{"formula": "Sn2Pt4MgSr", "sg": "R-3m, no. 166", "xc": "r2SCAN", "density of states within about 0.2 eV of the Fermi energy [states/eV per atom]": 0.327}
{"formula": "Ni3VSe4", "sg": "Ima2, no. 46", "xc": "r2SCAN", "remark": "doubtful", "net magnetization [μ_B/atom]": 0.1}
{"formula": "Zn5Hg3S7Se", "sg": "P3m1, no. 156", "xc": "PBEsol", "enthalpy of formation [eV atom⁻¹]": -0.5}
{"formula": "NiCo3TaTi", "sg": "R3m, no. 160", "xc": "PBEsol", "net magnetization [μ_B/atom]": 0.1}
{"formula": "CsAgBr2", "sg": "P4/nmm", "xc": "HSE06", "theoretical Eg (direct) [eV]": 3.545, "directionally averaged hole effective mass (harmonic mean) [m₀]": 0.931}
{"formula": "TiVS2Se2", "sg": "P-3m1", "case": "on the lattice of HfVS2Se2", "xc": "LDA", "theoretical Eg [eV]": 0.0}
{"formula": "GdH3", "sg": "P6_3/mmc, no. 194", "case": "(0001) plane strained biaxially by +1%", "xc": "mBEEF", "net magnetization [μ_B/atom]": 1.8}
{"formula": "V3S2Te4", "sg": "P3m1, no. 156", "xc": "HSE06", "theoretical Eg [eV]": 0.0}